Calculated properties

the reaction cyclo[C(CH2CH3)CHCH(O)CHCHCH]* → PhEt* + O* on Mo(111), PhEt: ethylbenzene | harmonic transition-state theory on optB88-vdW//rev-vdW-DF2 (remark: the same calculation in rev-vdW-DF2 missed its lab check on barriers) | log10(kf/s⁻¹) at 200 °C: 11.0 | log10(kf/s⁻¹) at 300 °C: 11.4 | log10(kf/s⁻¹) at 400 °C: 11.7 | log10(k_rev/s⁻¹) at 300 °C, per site at unit coverages: 0.6